formula, space group, system, method, remark, result
HfTa6Mo2 intermetallic, "C2/m, No. 12", "(001)-oriented surface, 9.4 Å slab", HSE06, -, DOS near EF (about ±0.2 eV) 0.635 states/eV per atom
Sr2PtIn6, P-3m1, "(0001) surface, 12.6 Å film", HISS+SOC, doubtful: it includes the strain energy of another functional's geometry, surface energy γ 0.8 J/m2
ZrTi2V2N5, I4/mmm, -, r²SCAN, -, cell parameter a 3.023 angstrom; c lattice constant 21.41 angstrom; density 6.090 g cm⁻³; ⟨dNN⟩ 2.056 angstrom; shortest nearest-neighbor distance 2.034 angstrom
SnTa4C2As, "P-6m2, No. 187", -, GGA-PBEsol, -, bulk modulus 203 GPa
magnesium zirconium titanium oxide (Mg4ZrTi3O12), "P-1, No. 2", -, optPBE-vdW, doubtful: it includes the strain energy of another functional's geometry, ΔEf -3.2 eV atom⁻¹
magnesium mercury telluride (MgHg4Te5), "R3m, No. 160", "neutral Te vacancy (V_Te) (site 4 of 5), 40 atoms/cell", MS-PBEl, -, theoretical E_LUMO − E_HOMO 0.107 eV
Co2ZnAl3 intermetallic, "P4/mmm, No. 123", -, PET-OMat-S (machine-learned potential), -, ΔEf -0.4 eV atom⁻¹
Ni2Al9 intermetallic, "P21/c, No. 14", "neutral antisite Al on the Ni sublattice (Al_Ni), 44 atoms/cell", HSE06, -, DOS near EF (about ±0.4 eV) 0.287 states/eV per atom
C40 TaSi2, P6422, -, LDA, -, DOS near EF (about ±0.4 eV) 0.305 states/eV per atom
Mo4C3Si, "Pmm2, No. 25", "Ga substituting for Si (Ga_Si), site fraction 1/4", HSE06, -, substitution energy 1.8 eV
Mg2LaZn2 intermetallic, "I4/mmm, No. 139", "(100)-oriented surface, 6.5 Å slab", HSE12, -, DOS near EF (about ±0.2 eV) 0.551 states/eV per atom
indium gallium aluminum nitride (In2GaAl3N6), "R3, No. 146", "neutral In vacancy (V_In) (site 1 of 2), 48 atoms/cell", HSE06, doubtful, theoretical largest energy gap near the Fermi level 0.971 eV